Within HSE06 hybrid DFT, orthorhombic Sc9Hf2Zr [Immm, #71] (-2.25% uniaxial strain along [010]) is found to have a calculated E_g of 0.0 eV. Within HSE06 hybrid DFT, rhombohedral BeCd2ZnSe4 [R3m, #160] is found to have a calculated E_g of 1.9 eV. Re2Al [I4/mmm] was studied in r2SCAN meta-GGA, where its DOS within ~0.2 eV of E_F equals 0.447 states/eV per atom, its ħω_p (directional average) equals 4.860 eV, its unscreened plasma energy in the basal plane equals 5.086 eV, its unscreened plasma frequency along c equals 4.373 eV, its mean ρ_0 × λ over crystal directions equals 12.02 10⁻¹⁶ Ω m² and its product of resistivity and electron mean free path in the ab plane equals 11.34 10⁻¹⁶ Ω m². LiBa2CuP2 [P-6m2] was studied in DFT-LDA (remark: doubtful: the gap is so narrow that the bands may be inverted), where its electron effective mass equals 0.46 m_0. Sn4S6TeSe [Cm] was studied in r2SCAN+rVV10, where its volume equals 25 Å^3/atom. monoclinic Cu2HgPbSSe3 [Cm, #8] (on the lattice of Cu2HgGeSSe3) was studied in PET-MAD-S 1.6 (machine-learned potential), where its frequency of the lowest Γ-point optical mode (negative values denote imaginary frequencies) equals 12.25 1/cm. tetragonal Sn3Si7 [I-4m2, #119] was studied in DFT (PBEsol) (remark: doubtful: the average over energy may be far from the value at the Fermi level itself, and can even change the other way), where its DOS within ~0.2 eV of E_F equals 0.148 states/eV per atom. MgCd2HgS4 [Pm] (+1.2% uniaxial strain along [001]) was studied in r2SCAN meta-GGA, where its static dielectric constant ε_0 equals 10.